DFT results

Calculations on the reaction O-H* + Hf(MeCp)2Me2 → O-Hf(MeCp)2Me* + CH4 (Hf(MeCp)2Me2 = dimethylbis(methylcyclopentadienyl)hafnium) at a full inhibitor layer of (dimethylamino)trimethylsilane (bound by SiMe3(NMe2) + H* → SiC3H9* + C2H7N; 2.8 per nm²), less one molecule per cell, on amorphous SiO2 with 4.1×10¹⁴ OH/cm² (1.45 nm² surface unit cell, gas-phase pressure of 10 Pa) with transition-state theory on r2SCAN+rVV10 (remark: not checked against measurements; one patch of a glass that a learned potential made; the slab has a lower form; with estimated vibrations) yield a log10 of the net rate per site in s⁻¹, ignoring competing reactions (150 °C) of -6.4, a log10 of the net rate per site in s⁻¹, ignoring competing reactions (250 °C) of -5.6 and a log10 of the net rate per site in s⁻¹, ignoring competing reactions (350 °C) of -5.1.

With transition-state theory on rev-vdW-DF2//r2SCAN+rVV10, we obtain for the reaction Mo(CO)6 → Mo(CO)5* + CO at a full inhibitor layer of benzotriazole (bound by benzotriazole + NH2* → C6H4N3* + NH3; 3.4 per nm²), less one molecule per cell, on amorphous Si3N4 with 4.3 NH2 and 4.3 NH per nm² (1.16 nm² cell, gas at 10 Pa) (remark: not checked against measurements; its edge-sharing tetrahedra may be unusually reactive; one patch of a glass that a learned potential made; the slab has a lower form; with estimated vibrations) a log10 of the net rate per site in s⁻¹, ignoring competing reactions (150 °C) of -14.8, a log10 of the net rate per site in s⁻¹, ignoring competing reactions (250 °C) of -12.2 and a log10 of the net rate per site in s⁻¹, ignoring competing reactions (350 °C) of -10.4.

With transition-state theory on rev-vdW-DF2//r2SCAN+rVV10, we obtain for the reaction [C2H3O2]* + AlMe2(OiPr) → Me* + [C2H3O2]AlMe(OiPr)* (AlMe2(OiPr) = isopropoxodimethylaluminium) at a full inhibitor layer of acetic acid (bound by AcOH + OH* → C2H3O2* + H2O; 5.4 per nm²) on amorphous Al2O3 with 7.2×10¹⁴ OH/cm² (1.11 nm² surface unit cell, gas-phase pressure of 10 Pa) (remark: not checked against measurements; one patch of a glass that a learned potential made; the product can fall back, so it assumes a further step that takes 1 s; the reference layer relaxed to a lower form; the slab has a lower form; with estimated vibrations) a log10 of the net rate per site in s⁻¹, ignoring competing reactions (150 °C) of -25.1, a log10 of the net rate per site in s⁻¹, ignoring competing reactions (250 °C) of -23.9 and a log10 of the net rate per site in s⁻¹, ignoring competing reactions (350 °C) of -23.1.

With transition-state theory on optB88-vdW//r2SCAN+rVV10, we obtain for the reaction Hf(MeCp)2Me(OMe) → C14H19HfO* + H* (by C-H scission; Hf(MeCp)2Me(OMe) = methoxo(methyl)bis(methylcyclopentadienyl)hafnium) at a full inhibitor layer of butylphosphonic acid (bound by BuPO3H2 → PC4H10O3* + ½ H2; 5.7 per nm²) on clean (0001) surface of ruthenium (1.57 nm² surface unit cell, gas-phase pressure of 10 Pa) (remark: not checked against measurements; a surface atom is drawn up, over an unknown barrier; from a constrained structure, not a true saddle; the final products' energy is unknown; the reference layer relaxed to a lower form; with estimated vibrations) a log10 of the net rate per site in s⁻¹, ignoring competing reactions (150 °C) of -84.6, a log10 of the net rate per site in s⁻¹, ignoring competing reactions (250 °C) of -69.3 and a log10 of the net rate per site in s⁻¹, ignoring competing reactions (350 °C) of -58.9.

Calculations on the reaction benzaldehyde → C7H5O* + H* (by C-H scission) on clean (110) surface of molybdenum (1.12 nm² surface unit cell, gas-phase pressure of 10 Pa) with transition-state theory on r2SCAN+rVV10 (remark: this method missed its lab check on sticking probabilities; assumes that the H is carried off) yield a log10 of the net rate per site in s⁻¹, ignoring competing reactions (150 °C) of 4.4, a log10 of the net rate per site in s⁻¹, ignoring competing reactions (250 °C) of 4.3, a log10 of the net rate per site in s⁻¹, ignoring competing reactions (350 °C) of 4.3 and a log10 of the net rate per site in s⁻¹, ignoring competing reactions (450 °C) of 4.3.

Calculations on the reaction [C5H14NSi]* + AlEt3 → Et* + [C5H14NSi]AlEt2* (AlEt3 = triethylaluminium) at a full inhibitor layer of (dimethylamino)trimethylsilane (bound by SiMe3(NMe2) → SiC5H14N* + ½ H2; 2.0 per nm²) on bare W(110) (1.48 nm² cell, gas at 10 Pa) with transition-state theory on optB88-vdW//r2SCAN+rVV10 (remark: not checked against measurements; the product can fall back, so it assumes a further step that takes 1 s; with estimated vibrations) yield a log10 of the net rate per site in s⁻¹, ignoring competing reactions (150 °C) of -17.3, a log10 of the net rate per site in s⁻¹, ignoring competing reactions (250 °C) of -16.8 and a log10 of the net rate per site in s⁻¹, ignoring competing reactions (350 °C) of -16.6.

Calculations on the reaction O-H* + HfCp(NMe2)3 → O-Hf(C5H5)(NMe2)2* + HNMe2 (HfCp(NMe2)3 = (cyclopentadienyl)tris(dimethylamido)hafnium) at a full inhibitor layer of pyrrole (bound by pyrrole + OH* → C4H4N* + H2O; 3.3 per nm²), less one molecule per cell, on amorphous HfO2 with 6.7 OH per nm² (1.19 nm² cell, gas at 10 Pa) with transition-state theory on HSE06-D3(BJ)//r2SCAN+rVV10 (remark: not checked against measurements; a spectator ligand has slipped on or left its metal; an unconfirmed saddle; one patch of a glass that a learned potential made; the separated products may be too high; with estimated vibrations) yield a log10 of the net rate per site in s⁻¹, ignoring competing reactions (150 °C) of -6.7, a log10 of the net rate per site in s⁻¹, ignoring competing reactions (250 °C) of -4.2 and a log10 of the net rate per site in s⁻¹, ignoring competing reactions (350 °C) of -4.4.